Simulation summary

Q: What does LDA give for Cd₂HgMgS₄ (space group Pm, no. 6) (-2.4% uniaxial strain along [001])?
A: The cell volume per atom is 23.8 Å3/atom.

Task: estimate the r2SCAN+D4 result for AlGaPoSe₄ (space group I4̄, no. 82).
Answer: reciprocal of the direction-averaged inverse hole effective mass 0.778 mₑ

Task: estimate the PBEsol result for AlO₄Sb (space group Cmcm, no. 63).
Answer: lowest zone-center optical phonon frequency (negative if imaginary) 42.66 cm-1

Task: estimate the PBEsol result for CGaNSi (space group P3m1, no. 156).
Answer: elastic Debye temperature θD 816.3 K

Task: estimate the PBEsol result for AlAu₂BaCa (space group I4̄m2, no. 119) (remark: without LO-TO splitting).
Answer: highest Γ-point phonon frequency 244 cm-1

Task: estimate the PBEsol result for AlAu₂Ti (space group Fm3̄m, no. 225).
Answer: formation energy per atom -0.48 eV per atom

Task: estimate the PBEsol result for TaNb2W2Mo (space group Amm2).
Answer: lowest zone-center optical phonon frequency (negative if imaginary) 117.1 cm-1, λe-ph 0.289 and electron mean free path at 300 K 13.69 nm

Task: estimate the evGW0@r2SCAN result for SrTiF5 (space group C2/c) (at 4.5 GPa).
Answer: calculated bandgap energy 4.83 eV

Q: What does SevenNet-0 (machine-learned potential) give for IrNb₃Ru₄ (space group I4/mmm, no. 139)?
A: The cell volume per atom is 15.6 Å3/atom.

Task: estimate the PET-OMAD-S+D3(BJ) (machine-learned potential) result for Al₂Mg₂SeTe₄ (space group P3̄m1, no. 164).
Answer: cell volume per atom 26.6 Å3/atom

Q: What does MS-PBEl give for AgCaGe₂Pt (space group I4̄m2, no. 119) (remark: doubtful: it includes the strain energy of another functional's geometry)?
A: The formation energy per atom is -0.55 eV per atom.

Q: What does SCAN+rVV10 give for Co₄Fe₆NiPd (space group C2/m, no. 12) (remark: doubtful: it includes the strain energy of another functional's geometry)?
A: The Fe₃Co₂Ni–Fe₃Co₂Pd mixing energy (Cmmm endmembers as reference) is 13.00 meV atom⁻¹.